Computed values

crystal & symmetry & functional & result \\
\hline
ZrAuGaAl & Pmmm & r2SCAN & mean net atomic charge of Zr from Bader analysis 1.37 e; mean net atomic charge of Au from Bader analysis -1.61 e; mean net atomic charge of Ga from Bader analysis -0.42 e; mean net atomic charge of Al from Bader analysis 0.66 e \\
BaRhSnGe & P4/nmm & r2SCAN & mean net atomic charge of Ba from Bader analysis 1.26 e; mean net atomic charge of Rh from Bader analysis -0.57 e; mean net atomic charge of Sn from Bader analysis -0.47 e; mean net atomic charge of Ge from Bader analysis -0.22 e \\
AgBi₃ & Imm2 & r2SCAN+rVV10 & mean net atomic charge of Ag from Bader analysis -0.15 e; mean net atomic charge of Bi from Bader analysis 0.05 e \\
ScCuAuZn & F4̄3m & r2SCAN & mean net atomic charge of Sc from Bader analysis 1.61 e; mean net atomic charge of Cu from Bader analysis -0.44 e; mean net atomic charge of Au from Bader analysis -1.34 e; mean net atomic charge of Zn from Bader analysis 0.16 e \\
BaSiN2 & Cmce & r2SCAN & mean net atomic charge of Ba from Bader analysis 1.47 e; mean net atomic charge of Si from Bader analysis 3.15 e; mean net atomic charge of N from Bader analysis -2.31 e \\
AgInGeSe₄ & I4̄ & r2SCAN+rVV10 & mean net atomic charge of Ag from Bader analysis 0.32 e; mean net atomic charge of In from Bader analysis 1.12 e; mean net atomic charge of Ge from Bader analysis 1.03 e; mean net atomic charge of Se from Bader analysis -0.62 e \\
NdPS4 & I41/acd & r2SCAN & mean net atomic charge of Nd from Bader analysis 2.01 e; mean net atomic charge of P from Bader analysis 1.64 e; mean net atomic charge of S from Bader analysis -0.91 e \\
YPdZn₄ & F4̄3m & r2SCAN & mean net atomic charge of Y from Bader analysis 1.64 e; mean net atomic charge of Pd from Bader analysis -0.71 e; mean net atomic charge of Zn from Bader analysis -0.23 e \\
ullmannite NiSbS & - & r2SCAN & mean net atomic charge of Ni from Bader analysis 0.17 e; mean net atomic charge of Sb from Bader analysis 0.64 e; mean net atomic charge of S from Bader analysis -0.81 e \\
Y2Sc3Se6 & C2/m & r2SCAN & mean net atomic charge of Y from Bader analysis 1.81 e; mean net atomic charge of Sc from Bader analysis 1.67 e; mean net atomic charge of Se from Bader analysis -1.44 e \\
Y₃AuTe₂ & Fddd & r2SCAN+rVV10 & mean net atomic charge of Y from Bader analysis 1.73 e; mean net atomic charge of Au from Bader analysis -2.24 e; mean net atomic charge of Te from Bader analysis -1.47 e \\
Cs4SrSn3Se9 & R3 & r2SCAN+rVV10 & mean net atomic charge of Cs from Bader analysis 0.80 e; mean net atomic charge of Sr from Bader analysis 1.53 e; mean net atomic charge of Sn from Bader analysis 1.25 e; mean net atomic charge of Se from Bader analysis -0.94 e \\
Na₃NbF₇ & Cm & r2SCAN & mean net atomic charge of Na from Bader analysis 0.91 e; mean net atomic charge of Nb from Bader analysis 2.71 e; mean net atomic charge of F from Bader analysis -0.78 e \\
CsPuIrO₆ & C2/m & r2SCAN+U & mean net atomic charge of Cs from Bader analysis 0.92 e; mean net atomic charge of Pu from Bader analysis 2.63 e; mean net atomic charge of Ir from Bader analysis 2.28 e; mean net atomic charge of O from Bader analysis -0.97 e \\
PtCuAl & Fdd2 & r2SCAN & mean net atomic charge of Pt from Bader analysis -1.86 e; mean net atomic charge of Cu from Bader analysis -0.18 e; mean net atomic charge of Al from Bader analysis 2.04 e \\
Hf₄NbSn₃ & I4/mcm & r2SCAN & mean net atomic charge of Hf from Bader analysis 1.01 e; mean net atomic charge of Nb from Bader analysis 0.41 e; mean net atomic charge of Sn from Bader analysis -1.48 e \\
HfPdZnAl & F4̄3m & r2SCAN & mean net atomic charge of Hf from Bader analysis 1.54 e; mean net atomic charge of Pd from Bader analysis -1.86 e; mean net atomic charge of Zn from Bader analysis -0.72 e; mean net atomic charge of Al from Bader analysis 1.04 e \\
V₂IrC & R3m & r2SCAN & mean net atomic charge of V from Bader analysis 1.35 e; mean net atomic charge of Ir from Bader analysis -0.95 e; mean net atomic charge of C from Bader analysis -1.74 e \\
Sr2ZnPtO6 & I4/m & r2SCAN & mean net atomic charge of Sr from Bader analysis 1.64 e; mean net atomic charge of Zn from Bader analysis 1.45 e; mean net atomic charge of Pt from Bader analysis 1.92 e; mean net atomic charge of O from Bader analysis -1.11 e \\
Cd2PdBr8 & C2/m & r2SCAN+rVV10 & mean net atomic charge of Cd from Bader analysis 1.04 e; mean net atomic charge of Pd from Bader analysis 0.68 e; mean net atomic charge of Br from Bader analysis -0.35 e \\
Fr₃RuH₇ & Fmm2 & r2SCAN & mean net atomic charge of Fr from Bader analysis 0.79 e; mean net atomic charge of Ru from Bader analysis 0.43 e; mean net atomic charge of H from Bader analysis -0.40 e \\
GdCoAl₅ & P4/mmm & r2SCAN & mean net atomic charge of Gd from Bader analysis 1.03 e; mean net atomic charge of Co from Bader analysis -3.90 e; mean net atomic charge of Al from Bader analysis 0.57 e \\
Sr₃Ag & Pnma & r2SCAN & mean net atomic charge of Sr from Bader analysis 0.84 e; mean net atomic charge of Ag from Bader analysis -2.52 e \\
LiPuVF₆ & P3̄1c & r2SCAN+U & mean net atomic charge of Li from Bader analysis 0.92 e; mean net atomic charge of Pu from Bader analysis 2.34 e; mean net atomic charge of V from Bader analysis 1.63 e; mean net atomic charge of F from Bader analysis -0.82 e \\